Relaxed structures from a DFT study of Mo on Cd's site in Mg3CdTe4 (P-43m)

They can include metastable forms and reference structures, such as a clean host or a free molecule. Learned potentials proposed many of the starting structures, and made any amorphous part.

A periodic cell (Cd5Mg18MoTe24, charge +4), relaxed in r2SCAN+rVV10 with forces of up to 0.15 eV/Å left:
48
Lattice="6.4584 -6.4584 6.4584 6.4584 -6.4584 -6.4584 6.4584 12.9167 0" pbc="T T T"
Mo 12.911 6.46 -6.441
Te 7.939 -4.962 -4.977
Te 11.426 4.975 -4.98
Te 11.29 -1.667 -4.794
Te 8.083 1.667 -4.793
Mg 9.686 0.001 -3.273
Mg 9.816 -6.537 -3.155
Mg 9.557 6.542 -3.156
Mg 6.36 -3.105 -3.148
Mg 13.007 3.106 -3.15
Te 8.086 -8.079 -1.68
Te 11.263 -4.771 -1.65
Te 8.148 -1.661 -1.665
Te 11.225 1.66 -1.662
Te 8.109 4.772 -1.656
Te 11.29 8.076 -1.669
Te 14.52 -1.57 -1.585
Te 4.857 1.57 -1.579
Mg 16.017 -3.33 -0.117
Mg 3.352 3.324 -0.113
Cd 6.464 -6.461 -0.018
Cd 12.905 -6.347 -0.005
Mg 9.696 -3.216 0.024
Cd 6.585 -0.014 -0.002
Cd 12.79 0.008 -0.004
Mg 9.673 3.217 0.022
Cd 6.473 6.343 -0.003
Mg 9.579 -9.577 0.104
Mg 9.792 9.581 0.097
Te 11.289 -8.056 1.606
Te 8.066 -4.846 1.621
Te 4.847 -1.622 1.599
Te 14.518 1.623 1.6
Te 11.308 4.847 1.618
Te 8.08 8.07 1.6
Te 11.252 -1.631 1.668
Te 8.12 1.631 1.67
Mg 6.599 -3.107 3.138
Mg 12.769 3.105 3.139
Mg 9.595 6.341 3.14
Mg 9.774 -6.337 3.154
Mg 12.875 -3.231 3.232
Mg 6.493 3.229 3.232
Mg 9.688 0 3.258
Te 8.057 -1.607 4.897
Te 11.318 1.602 4.9
Te 4.994 -4.969 4.976
Te 14.364 4.98 4.99

A periodic cell (Cd5Mg18MoTe24, charge +2, net moment 2 μB), relaxed in r2SCAN+rVV10 with forces of up to 0.13 eV/Å left:
48
Lattice="6.4584 -6.4584 6.4584 6.4584 -6.4584 -6.4584 6.4584 12.9167 0" pbc="T T T"
Mo 6.45 -6.451 -6.451
Te 7.982 -4.933 -4.938
Te 11.388 4.935 -4.94
Te 11.272 -1.665 -4.823
Te 8.099 1.664 -4.82
Mg 9.689 0 -3.259
Mg 9.73 -6.518 -3.206
Mg 6.397 -3.188 -3.21
Mg 12.976 3.189 -3.211
Mg 9.645 6.521 -3.208
Te 11.251 -4.81 -1.657
Te 8.112 -1.661 -1.675
Te 11.265 1.66 -1.673
Te 8.123 4.809 -1.663
Te 4.815 -4.813 -1.635
Te 14.515 -1.613 -1.615
Te 4.858 1.612 -1.612
Te 14.559 4.814 -1.638
Te 11.387 -11.383 -1.519
Te 7.971 11.391 -1.512
Mg 16.099 -3.26 -0.072
Mg 3.271 3.257 -0.072
Cd 6.459 -6.459 -0.002
Cd 12.899 -6.398 0.002
Mg 9.693 -3.216 0.001
Cd 6.518 -0.025 -0.002
Cd 12.858 0.023 -0.001
Mg 9.68 3.216 -0.001
Cd 6.475 6.394 -0.002
Mg 9.654 -9.649 0.069
Mg 9.717 9.652 0.065
Te 11.264 -8.058 1.645
Te 8.087 -4.827 1.619
Te 4.847 -1.654 1.642
Te 11.27 -1.627 1.642
Te 8.102 1.63 1.641
Te 14.521 1.658 1.645
Te 11.284 4.829 1.617
Te 8.105 8.063 1.64
Mg 9.704 -6.381 3.223
Mg 6.54 -3.199 3.217
Mg 12.905 -3.218 3.222
Mg 9.684 0 3.238
Mg 6.464 3.218 3.222
Mg 12.827 3.2 3.22
Mg 9.663 6.382 3.217
Te 8.074 -1.609 4.861
Te 11.295 1.606 4.862

A periodic cell (Cd5Mg18MoTe24), relaxed in r2SCAN+rVV10 with forces of up to 0.12 eV/Å left:
48
Lattice="6.4584 -6.4584 6.4584 6.4584 -6.4584 -6.4584 6.4584 12.9167 0" pbc="T T T"
Te 8.032 -4.891 -4.911
Te 11.364 4.917 -4.915
Te 11.285 -1.637 -4.841
Te 8.113 1.658 -4.839
Mg 9.678 -6.461 -3.251
Mg 6.462 -3.239 -3.258
Mg 12.925 3.257 -3.261
Mg 9.713 6.481 -3.256
Mg 9.699 0.011 -3.25
Te 11.271 -4.821 -1.656
Te 8.103 -1.636 -1.668
Te 11.292 1.658 -1.662
Te 8.126 4.835 -1.662
Te 11.357 -11.338 -1.559
Te 8.104 -8.095 -1.639
Te 4.826 -4.806 -1.636
Te 1.582 -1.553 -1.561
Te 14.547 -1.629 -1.643
Te 4.846 1.646 -1.646
Mg 9.702 -9.683 0.006
Cd 6.466 -6.452 -0.007
Cd 12.92 -6.44 -0.008
Mg 3.229 -3.215 0.006
Mg 9.694 -3.217 -0.014
Mg 16.169 -3.204 -0.014
Cd 6.468 -0.011 -0.016
Cd 12.927 0.03 -0.013
Mg 3.23 3.224 -0.014
Mg 9.697 3.235 -0.01
Cd 6.487 6.453 -0.009
Te 11.281 -8.071 1.64
Te 8.099 -4.812 1.623
Te 4.841 -1.64 1.643
Te 11.291 -1.617 1.617
Te 8.098 1.637 1.62
Te 14.546 1.665 1.646
Te 11.287 4.834 1.628
Te 8.112 8.09 1.641
Mg 9.682 -6.44 3.237
Mg 6.471 -3.236 3.244
Mg 12.93 -3.211 3.213
Mg 9.698 0.011 3.221
Mg 6.459 3.229 3.217
Mg 12.917 3.26 3.25
Mg 9.711 6.464 3.246
Te 8.103 -1.618 4.823
Te 11.296 1.634 4.828
Mo 6.473 -6.444 6.445

A periodic cell (Cd5Mg18MoTe24, net moment 2 μB), relaxed in r2SCAN+rVV10:
48
Lattice="6.4584 -6.4584 6.4584 6.4584 -6.4584 -6.4584 6.4584 12.9167 0" pbc="T T T"
Te 8.042 -4.917 -4.945
Te 11.285 4.933 -4.925
Te 11.276 -1.642 -4.827
Te 8.088 1.642 -4.829
Mg 9.684 -6.476 -3.279
Mg 6.476 -3.279 -3.294
Mg 12.882 3.285 -3.3
Mg 9.673 6.497 -3.258
Mg 12.897 -3.249 -3.233
Mg 9.684 0.003 -3.234
Mg 6.473 3.252 -3.231
Te 4.851 -4.838 -1.651
Te 8.104 -1.682 -1.668
Te 11.268 1.683 -1.667
Te 14.524 4.842 -1.666
Te 11.254 -4.847 -1.646
Te 1.712 -1.651 -1.555
Te 14.505 -1.629 -1.632
Te 4.873 1.63 -1.625
Te 8.115 4.847 -1.637
Te 17.687 1.643 -1.512
Cd 6.46 -6.461 0.011
Cd 12.914 -6.461 -0.007
Mg 3.301 -3.277 0.033
Mg 9.676 -3.252 0.018
Mg 16.124 -3.205 -0.004
Cd 6.493 -0.046 -0.008
Cd 12.883 0.041 -0.012
Mg 3.246 3.202 -0.006
Mg 9.697 3.253 0.021
Mg 16.064 3.284 0.037
Cd 6.46 6.459 0.003
Te 11.284 -8.094 1.633
Te 11.276 -1.628 1.628
Te 8.096 1.63 1.63
Te 8.091 8.1 1.643
Te 8.095 -4.851 1.678
Te 4.876 -1.674 1.665
Te 14.489 1.674 1.658
Te 11.28 4.851 1.681
Mg 9.689 0.003 3.237
Mg 9.73 -6.467 3.263
Mg 6.463 -3.277 3.305
Mg 12.912 3.273 3.308
Mg 9.659 6.474 3.27
Te 8.11 -1.643 4.84
Te 11.268 1.643 4.85
Mo 12.912 6.425 6.333

A periodic cell (Cd5Mg18MoTe24, charge -2, net moment 2 μB), relaxed in r2SCAN+rVV10 with forces of up to 0.19 eV/Å left:
48
Lattice="6.4584 -6.4584 6.4584 6.4584 -6.4584 -6.4584 6.4584 12.9167 0" pbc="T T T"
Te 8.092 -4.799 -4.9
Te 11.287 4.823 -4.932
Te 11.301 -1.599 -4.831
Te 8.07 1.604 -4.829
Mg 9.633 -6.432 -3.32
Mg 6.473 -3.263 -3.298
Mg 12.888 3.277 -3.313
Mg 9.741 6.443 -3.33
Mg 12.888 -3.239 -3.237
Mg 9.687 0.004 -3.217
Mg 6.474 3.235 -3.233
Te 8.078 -8.078 -1.676
Te 11.25 -4.846 -1.655
Te 8.124 4.849 -1.667
Te 11.297 8.073 -1.665
Te 14.531 -1.666 -1.645
Te 8.084 -1.649 -1.642
Te 4.835 1.662 -1.636
Te 11.29 1.661 -1.645
Te 17.723 1.634 -1.522
Te 8.103 11.248 -1.544
Cd 6.463 -6.464 -0.009
Cd 12.867 -6.502 0.006
Mg 9.657 -3.264 0.008
Mg 3.263 -3.247 -0.012
Mg 16.14 -3.244 0.014
Mo 0.029 0.008 -0.011
Cd 6.439 -0.014 0.003
Cd 12.931 0.01 -0.007
Mg 3.228 3.248 0.017
Mg 16.114 3.249 -0.019
Mg 9.71 3.27 0.005
Cd 6.513 6.499 0.003
Te 11.271 -1.649 1.623
Te 8.1 1.653 1.623
Te 14.519 1.663 1.646
Te 11.228 -8.082 1.674
Te 8.084 -4.838 1.679
Te 4.848 -1.661 1.663
Te 11.284 4.84 1.678
Te 8.141 8.089 1.672
Mg 9.684 -0.001 3.215
Mg 9.637 -6.49 3.329
Mg 6.415 -3.285 3.317
Mg 12.94 3.269 3.303
Mg 9.726 6.491 3.323
Te 8.096 -1.622 4.812
Te 11.269 1.616 4.818

A periodic cell (Cd5Mg18MoTe24, charge -2, net moment 4 μB), relaxed in r2SCAN+rVV10:
48
Lattice="6.4584 -6.4584 6.4584 6.4584 -6.4584 -6.4584 6.4584 12.9167 0" pbc="T T T"
Mo 12.926 6.445 -6.426
Te 8.073 -4.789 -4.784
Te 11.273 -1.643 -4.819
Te 8.092 1.649 -4.82
Te 11.289 4.798 -4.78
Mg 9.652 -6.442 -3.256
Mg 6.434 -3.228 -3.218
Mg 12.905 -3.221 -3.227
Mg 9.689 0.01 -3.238
Mg 6.456 3.219 -3.225
Mg 12.938 3.239 -3.224
Mg 9.714 6.453 -3.249
Te 11.276 -4.819 -1.657
Te 8.093 4.813 -1.664
Te 8.132 -8.121 -1.64
Te 8.098 -1.619 -1.638
Te 14.561 -1.64 -1.637
Te 4.812 1.636 -1.628
Te 11.287 1.627 -1.631
Te 11.249 8.123 -1.631
Mg 9.73 -9.729 -0.026
Cd 12.905 -6.489 0.004
Mg 9.687 -3.235 -0.012
Mg 16.173 -3.202 0.03
Cd 6.455 0.003 0.001
Cd 12.921 -0.016 0.001
Mg 3.197 3.205 0.03
Mg 9.683 3.236 -0.014
Cd 6.478 6.481 0.008
Cd 12.918 6.45 -0.015
Mg 9.641 9.73 -0.025
Te 8.11 -4.795 1.644
Te 4.806 -1.619 1.619
Te 11.274 -1.643 1.637
Te 8.091 1.646 1.633
Te 14.558 1.622 1.616
Te 11.249 4.802 1.647
Te 11.25 -8.106 1.662
Te 8.12 8.111 1.664
Mg 6.446 -3.224 3.214
Mg 9.684 0.003 3.229
Mg 12.912 3.222 3.211
Mg 9.65 -6.476 3.254
Mg 9.72 6.487 3.262
Te 4.867 -4.818 4.812
Te 8.11 -1.651 4.799
Te 11.262 1.648 4.809
Te 14.514 4.806 4.791

A periodic cell (Cd5Mg18MoTe24, charge -4), relaxed in r2SCAN+rVV10:
48
Lattice="6.4584 -6.4584 6.4584 6.4584 -6.4584 -6.4584 6.4584 12.9167 0" pbc="T T T"
Mo 6.748 -6.204 -6.088
Te 11.457 4.967 -4.949
Te 8.108 1.637 -4.841
Te 8.215 -4.54 -4.643
Mg 9.767 6.459 -3.361
Mg 9.64 -6.485 -3.292
Mg 9.688 -0.025 -3.269
Mg 12.923 3.281 -3.328
Mg 12.89 -3.251 -3.227
Mg 6.27 -3.214 -3.218
Te 14.588 -1.693 -1.655
Te 8.072 -1.645 -1.67
Te 11.285 1.645 -1.703
Te 4.816 1.651 -1.681
Te 8.135 4.818 -1.734
Te 14.602 4.752 -1.673
Te 11.284 -4.877 -1.649
Te 11.165 8.115 -1.602
Te 11.526 -11.507 -1.362
Te 7.857 11.451 -1.39
Mg 9.783 -9.784 -0.106
Cd 12.964 0.004 -0.066
Mg 3.222 3.268 -0.081
Mg 9.664 -3.272 -0.033
Cd 6.429 -0.016 -0.015
Mg 9.709 3.256 -0.033
Cd 12.923 6.429 -0.028
Cd 6.561 6.523 -0.006
Mg 9.568 9.772 -0.048
Cd 12.872 -6.599 0.068
Mg 16.245 -3.184 0.081
Te 4.807 -1.659 1.629
Te 11.281 -1.636 1.572
Te 8.096 1.655 1.602
Te 14.551 1.656 1.6
Te 4.862 4.823 1.597
Te 11.063 -8.084 1.745
Te 8.059 -4.757 1.675
Te 11.266 4.774 1.69
Te 8.202 8.09 1.734
Mg 12.923 -3.228 3.185
Mg 9.695 -0.003 3.195
Mg 6.301 -3.32 3.32
Mg 13.013 3.283 3.303
Mg 9.479 -6.476 3.373
Mg 9.832 6.514 3.375
Te 8.085 -1.654 4.718
Te 11.274 1.637 4.787

A periodic cell (Cd5Mg18MoTe24, charge -4, net moment 4 μB), relaxed in r2SCAN+rVV10 with forces of up to 0.11 eV/Å left:
48
Lattice="6.4584 -6.4584 6.4584 6.4584 -6.4584 -6.4584 6.4584 12.9167 0" pbc="T T T"
Mo 6.475 -6.459 -6.407
Te 8.092 -4.795 -4.784
Te 11.238 -1.684 -4.788
Te 8.124 1.699 -4.788
Te 11.284 4.81 -4.793
Mg 9.687 -6.423 -3.24
Mg 6.432 -3.238 -3.224
Mg 12.909 -3.234 -3.228
Mg 9.687 0.014 -3.247
Mg 6.449 3.235 -3.222
Mg 12.93 3.247 -3.23
Mg 9.695 6.44 -3.244
Te 8.168 -8.141 -1.677
Te 14.607 -1.666 -1.694
Te 8.111 -1.637 -1.673
Te 11.274 1.646 -1.662
Te 4.776 1.659 -1.676
Te 8.095 4.799 -1.665
Te 11.222 8.134 -1.653
Te 11.285 -4.797 -1.643
Mg 9.719 -9.721 0.003
Cd 12.932 -6.539 0.048
Mg 9.689 -3.22 -0.016
Mg 16.18 -3.204 0.009
Cd 12.934 -0.052 -0.029
Cd 6.438 0.019 -0.027
Mg 3.191 3.211 0.005
Mg 9.678 3.227 -0.023
Cd 12.923 6.434 -0.046
Cd 6.458 6.516 0.04
Mg 9.649 9.721 0.004
Te 8.092 -4.772 1.625
Te 4.804 -1.628 1.644
Te 14.556 1.63 1.636
Te 8.098 1.654 1.638
Te 11.256 4.78 1.637
Te 11.182 -8.125 1.742
Te 11.259 -1.652 1.655
Te 8.173 8.13 1.737
Mg 6.438 -3.233 3.212
Mg 9.681 0.006 3.216
Mg 12.917 3.229 3.209
Mg 9.588 -6.455 3.264
Mg 9.773 6.475 3.267
Te 8.135 -1.682 4.743
Te 4.876 -4.812 4.848
Te 11.238 1.674 4.761
Te 14.502 4.803 4.831

A periodic cell (Cd5Mg18MoTe24, charge -3, net moment 1 μB), relaxed in r2SCAN+rVV10 with forces of up to 0.11 eV/Å left:
48
Lattice="6.4584 -6.4584 6.4584 6.4584 -6.4584 -6.4584 6.4584 12.9167 0" pbc="T T T"
Te 11.39 4.891 -4.885
Te 8.018 -4.782 -4.81
Te 11.288 -1.614 -4.821
Te 8.103 1.652 -4.82
Mg 9.621 -6.419 -3.289
Mg 12.917 3.272 -3.26
Mg 9.762 6.432 -3.296
Mg 6.429 -3.208 -3.218
Mg 12.894 -3.208 -3.217
Mg 9.692 0.017 -3.23
Mg 6.465 3.214 -3.22
Te 11.269 -4.835 -1.667
Te 8.114 4.828 -1.69
Te 8.132 -8.122 -1.647
Te 4.796 -4.794 -1.632
Te 8.097 -1.605 -1.618
Te 14.573 -1.642 -1.63
Te 4.808 1.643 -1.613
Te 11.296 1.643 -1.632
Te 11.42 -11.313 -1.509
Mg 9.739 -9.725 -0.029
Cd 6.471 -6.462 -0.03
Cd 12.896 -6.522 0.019
Mg 9.677 -3.259 -0.013
Mg 3.191 -3.179 -0.033
Mo 0.1 0.01 0.038
Cd 6.458 0.023 0.03
Cd 12.937 -0.009 0
Mg 9.701 3.272 -0.016
Cd 6.529 6.532 0.015
Mg 16.205 -3.181 0.063
Mg 3.195 3.216 0.06
Te 4.814 -1.62 1.635
Te 11.278 -1.649 1.626
Te 14.561 1.628 1.625
Te 8.113 1.676 1.643
Te 11.202 -8.091 1.708
Te 8.102 -4.808 1.663
Te 11.262 4.834 1.659
Te 8.177 8.131 1.723
Mg 9.694 0.002 3.224
Mg 12.919 3.229 3.221
Mg 9.602 -6.505 3.329
Mg 6.422 -3.247 3.252
Mg 9.776 6.533 3.341
Te 8.133 -1.66 4.779
Te 11.25 1.655 4.798
Te 14.441 4.808 4.873

A periodic cell (Cd5Mg18MoTe24, charge -3, net moment 5 μB), relaxed in r2SCAN+rVV10:
48
Lattice="6.4584 -6.4584 6.4584 6.4584 -6.4584 -6.4584 6.4584 12.9167 0" pbc="T T T"
Mo 6.473 -6.47 -6.396
Te 8.091 -4.783 -4.784
Te 11.265 -1.652 -4.814
Te 8.097 1.663 -4.812
Te 11.276 4.794 -4.785
Mg 9.669 -6.44 -3.254
Mg 9.7 6.453 -3.252
Mg 6.432 -3.232 -3.221
Mg 9.688 0.012 -3.242
Mg 12.935 3.245 -3.224
Te 8.149 -8.132 -1.667
Te 11.28 -4.8 -1.661
Te 14.575 -1.646 -1.659
Te 8.09 4.795 -1.675
Te 11.232 8.132 -1.654
Te 8.101 -1.624 -1.649
Te 4.798 1.639 -1.646
Te 11.286 1.632 -1.639
Mg 9.726 -9.721 -0.024
Cd 12.903 -6.513 0.015
Mg 9.687 -3.229 -0.01
Mg 16.17 -3.21 0.016
Cd 6.442 0.006 -0.005
Cd 12.933 -0.029 -0.006
Mg 3.2 3.214 0.014
Mg 9.681 3.233 -0.014
Cd 12.921 6.448 -0.019
Cd 6.491 6.503 0.019
Mg 9.645 9.724 -0.018
Te 4.804 -1.633 1.626
Te 11.271 -1.643 1.642
Te 8.091 1.645 1.631
Te 14.559 1.638 1.616
Te 11.221 -8.121 1.694
Te 8.112 -4.771 1.655
Te 11.244 4.782 1.658
Te 8.147 8.132 1.7
Mg 6.439 -3.231 3.22
Mg 12.905 -3.239 3.229
Mg 9.684 0.004 3.225
Mg 6.453 3.237 3.223
Mg 12.916 3.228 3.214
Mg 9.624 -6.47 3.258
Mg 9.742 6.482 3.266
Te 4.876 -4.827 4.837
Te 8.116 -1.664 4.776
Te 11.259 1.656 4.791
Te 14.506 4.812 4.816

A periodic cell (Cd5Mg18MoTe24, charge -1, net moment 5 μB), relaxed in r2SCAN+rVV10:
48
Lattice="6.4584 -6.4584 6.4584 6.4584 -6.4584 -6.4584 6.4584 12.9167 0" pbc="T T T"
Te 8.108 -4.791 -4.805
Te 11.295 -1.613 -4.836
Te 8.093 1.633 -4.838
Te 11.279 4.81 -4.801
Mg 9.672 -6.432 -3.251
Mg 6.473 -3.231 -3.241
Mg 9.695 0.012 -3.236
Mg 6.47 3.232 -3.234
Mg 12.919 3.249 -3.243
Mg 9.719 6.457 -3.249
Te 14.575 -1.632 -1.651
Te 8.108 -8.088 -1.637
Te 4.829 -4.812 -1.631
Te 11.299 -4.819 -1.641
Te 8.099 -1.614 -1.634
Te 11.295 1.632 -1.632
Te 4.821 1.653 -1.644
Te 8.096 4.839 -1.642
Mg 9.716 -9.704 -0.027
Cd 12.923 -6.474 -0.012
Cd 6.471 -6.45 -0.019
Mg 3.218 -3.193 -0.027
Mg 9.694 -3.227 -0.014
Mg 16.176 -3.206 0.019
Mo 0.007 0.005 0.002
Cd 6.455 0.021 -0.01
Cd 12.943 -0.004 -0.013
Mg 3.216 3.226 0.019
Mg 9.702 3.248 -0.014
Cd 6.471 6.488 -0.01
Te 11.288 -8.087 1.626
Te 8.104 -4.811 1.624
Te 4.828 -1.609 1.62
Te 11.293 -1.631 1.624
Te 14.562 1.633 1.62
Te 8.103 1.652 1.624
Te 11.291 4.834 1.623
Te 8.104 8.107 1.624
Mg 9.679 -6.47 3.231
Mg 6.443 -3.227 3.22
Mg 9.698 0.011 3.218
Mg 6.463 3.246 3.223
Mg 12.947 3.249 3.221
Mg 9.716 6.494 3.23
Te 8.107 -8.097 4.793
Te 4.828 -4.799 4.796
Te 8.11 -1.629 4.804
Te 11.287 1.649 4.808

A periodic cell (Cd5Mg18MoTe24, charge +1, net moment 3 μB), relaxed in r2SCAN+rVV10 with forces of up to 0.13 eV/Å left:
48
Lattice="6.4584 -6.4584 6.4584 6.4584 -6.4584 -6.4584 6.4584 12.9167 0" pbc="T T T"
Te 8.032 -4.97 -4.951
Te 11.325 4.978 -4.944
Te 11.267 -1.658 -4.825
Te 8.102 1.659 -4.826
Mg 6.443 -3.263 -3.287
Mg 12.922 3.266 -3.288
Mg 9.725 -6.514 -3.245
Mg 9.685 0.002 -3.24
Mg 9.639 6.522 -3.238
Te 4.853 -4.848 -1.659
Te 8.101 -1.693 -1.69
Te 11.271 1.693 -1.688
Te 14.521 4.848 -1.665
Te 11.245 -4.831 -1.65
Te 14.492 -1.62 -1.622
Te 4.883 1.619 -1.616
Te 8.124 4.83 -1.648
Te 1.725 -1.642 -1.509
Te 17.656 1.642 -1.493
Cd 12.912 -6.424 -0.007
Mg 9.671 -3.238 0.015
Mg 16.11 -3.216 -0.04
Cd 6.514 -0.055 -0.007
Cd 12.86 0.048 -0.011
Mg 3.26 3.217 -0.041
Mg 9.7 3.239 0.017
Cd 6.462 6.423 -0.002
Cd 12.917 6.456 0.017
Mg 3.343 -3.314 0.07
Mg 16.027 3.316 0.072
Te 11.28 -8.08 1.63
Te 11.268 -1.623 1.628
Te 8.1 1.626 1.629
Te 8.091 8.085 1.633
Te 8.09 -4.849 1.673
Te 4.892 -1.684 1.672
Te 14.474 1.685 1.669
Te 11.281 4.851 1.674
Mg 9.744 -6.429 3.244
Mg 12.922 -3.206 3.22
Mg 9.686 0.003 3.237
Mg 6.446 3.207 3.22
Mg 9.634 6.437 3.248
Mg 6.491 -3.269 3.303
Mg 12.879 3.267 3.302
Te 8.096 -1.631 4.854
Te 11.278 1.631 4.859
Mo 12.916 6.45 6.314

A periodic cell (Cd5Mg18MoTe24, charge +3, net moment 1 μB), relaxed in r2SCAN+rVV10:
48
Lattice="6.4584 -6.4584 6.4584 6.4584 -6.4584 -6.4584 6.4584 12.9167 0" pbc="T T T"
Te 7.944 -4.963 -4.941
Te 11.445 4.959 -4.942
Te 11.286 -1.665 -4.805
Te 8.088 1.666 -4.803
Mg 9.686 -0.001 -3.264
Mg 9.791 -6.534 -3.209
Mg 6.382 -3.151 -3.201
Mg 12.999 3.142 -3.2
Mg 9.589 6.533 -3.206
Te 8.1 -8.087 -1.681
Te 11.252 -4.799 -1.659
Te 8.127 -1.671 -1.677
Te 11.249 1.668 -1.677
Te 8.124 4.797 -1.66
Te 11.29 8.075 -1.673
Te 14.504 -1.595 -1.601
Te 4.874 1.591 -1.598
Mg 16.046 -3.295 -0.098
Mg 3.329 3.29 -0.097
Cd 6.468 -6.468 -0.014
Cd 12.898 -6.372 -0.001
Mg 9.694 -3.219 0.01
Mo 0.006 0.003 0.003
Cd 6.564 -0.024 -0.001
Cd 12.809 0.016 -0.006
Mg 9.679 3.216 0.009
Cd 6.483 6.371 0.003
Mg 3.312 -3.301 0.059
Mg 16.068 3.297 0.07
Te 11.268 -8.064 1.613
Te 8.087 -4.851 1.623
Te 4.871 -1.66 1.614
Te 14.503 1.65 1.612
Te 11.297 4.841 1.621
Te 8.115 8.066 1.61
Te 11.256 -1.631 1.657
Te 8.116 1.63 1.657
Mg 9.748 -6.369 3.202
Mg 6.59 -3.162 3.191
Mg 12.894 -3.216 3.23
Mg 6.478 3.216 3.228
Mg 12.797 3.158 3.196
Mg 9.628 6.358 3.192
Mg 9.688 0.001 3.256
Te 4.999 -4.959 4.923
Te 8.076 -1.605 4.89
Te 11.303 1.603 4.891
Te 14.381 4.951 4.933

A periodic cell (Cd11Mg36MoTe48, charge +2, net moment 2 μB), relaxed in r2SCAN+rVV10 with forces of up to 0.11 eV/Å left:
96
Lattice="6.4584 12.9167 6.4584 6.4584 6.4584 -12.9167 -6.4584 12.9167 -6.4584" pbc="T T T"
Mo 0.001 19.369 -19.367
Te 1.522 20.902 -17.85
Mg 3.238 12.911 -16.134
Mg 0.069 16.107 -16.102
Mg 3.269 19.304 -16.104
Te 4.809 14.572 -14.563
Te 4.805 21.007 -14.568
Te 1.619 17.754 -14.533
Te 4.828 27.451 -14.542
Cd 0 12.927 -12.907
Mg 3.232 16.149 -12.902
Cd -0.002 19.375 -12.861
Cd 6.457 19.367 -12.916
Mg 3.219 22.587 -12.911
Cd 6.455 25.783 -12.917
Mg 3.191 9.729 -12.84
Te 4.838 11.306 -11.296
Te 1.63 14.554 -11.28
Te 8.103 14.572 -11.269
Te -1.649 17.733 -11.263
Te 4.819 17.751 -11.281
Te 1.635 21.011 -11.265
Te 8.108 21.011 -11.261
Te 4.816 24.18 -11.279
Te 8.081 27.448 -11.288
Mg -0.003 9.699 -9.676
Mg 3.23 12.931 -9.682
Mg -3.192 12.989 -9.724
Mg 0.008 16.155 -9.681
Mg 6.445 16.151 -9.695
Mg 9.646 19.309 -9.724
Mg 3.216 19.366 -9.677
Mg 6.447 22.592 -9.68
Mg 3.23 25.82 -9.695
Mg 3.187 6.531 -9.645
Mg 6.383 9.728 -9.649
Te 4.836 8.079 -8.078
Te 1.652 11.272 -8.105
Te 8.097 11.258 -8.117
Te -1.62 14.537 -8.08
Te 4.829 14.557 -8.097
Te 1.62 17.746 -8.074
Te 8.073 17.757 -8.081
Te 4.802 21.017 -8.092
Te 1.637 24.193 -8.103
Te 8.104 24.18 -8.086
Te 4.818 27.482 -8.111
Te 11.399 20.896 -7.973
Mg 3.237 3.242 -6.457
Cd 0.006 6.468 -6.453
Cd 0.055 12.917 -6.459
Cd 6.462 12.921 -6.475
Mg 3.227 16.145 -6.464
Mg 9.645 16.112 -6.532
Mg -3.191 16.186 -6.53
Cd -0.017 19.381 -6.451
Cd 6.403 19.378 -6.458
Mg 3.21 22.603 -6.458
Mg -3.191 9.649 -6.384
Mg 3.234 9.696 -6.448
Te 11.387 17.849 -4.926
Te 1.635 8.095 -4.826
Te -1.618 11.296 -4.838
Te 4.841 11.287 -4.836
Te 1.649 14.553 -4.821
Te 8.119 14.566 -4.83
Te -1.659 17.716 -4.817
Te 4.808 17.738 -4.817
Te 1.624 21.025 -4.79
Te 8.073 21.002 -4.831
Te 4.8 24.2 -4.809
Mg 0.073 3.269 -3.263
Mg -0.079 22.571 -3.264
Mg 3.231 6.472 -3.226
Mg 0.012 9.691 -3.224
Mg 6.449 9.684 -3.228
Mg 3.237 12.907 -3.24
Mg 0.004 16.129 -3.236
Mg 6.452 16.146 -3.245
Mg 3.218 19.362 -3.222
Te 4.821 14.559 -1.653
Te 8.102 17.742 -1.654
Te 1.618 4.845 -1.617
Te 4.815 8.098 -1.625
Te 1.634 11.292 -1.637
Te 1.634 17.72 -1.636
Te 4.802 21.023 -1.634
Te 1.524 24.309 -1.523
Cd 6.456 12.919 -0.052
Cd -0.001 6.522 0.001
Mg 3.22 9.694 -0.009
Mg 3.233 16.132 -0.005
Te 4.833 11.3 1.621
Te 8.083 14.544 1.618
Te 4.828 17.72 1.649
Mg 3.217 6.455 3.219
